formula	symmetry	system	method	mean outward shift of the defect site's first shell of neighbours [Å]	largest shift of a host atom [Å]
HfZrNb2N4	P-6m2	V(Hf)^0 center, 32-atom cell	DFT-r2SCAN	0.067	0.072
Sn6GeSi5	P3m1	V(Sn)^0 center (site 4 of 6), 36-atom cell	DFT-r2SCAN	-0.679	2.395
Mg4In3Ga2	C2/m	V(In)^0 center (next to 3 Ga, 2 In and 7 Mg), 36-atom cell	DFT-r2SCAN	-0.083	0.285
MgPt4PdSb	P4/mmm	V(Pt)^0 center, 28-atom cell	DFT-r2SCAN	-0.034	0.069
Zr2TiRuN4	P21/m	neutral N vacancy (next to 3 Ti and 3 Zr), 32-atom cell	DFT-r2SCAN	0.068	0.175
Mn3Pt12Sn	P4/mmm	neutral Pt vacancy (site 3 of 5), 32-atom cell	DFT-PBEsol	-0.040	0.068
Sc4IrAl3	Pmmm	Sc(Ir)^0 center, 32-atom cell	DFT-r2SCAN	0.036	0.141
Ga7Al3	P-1	neutral Ga vacancy (site 1 of 4), 30-atom cell	DFT-r2SCAN	-0.087	0.151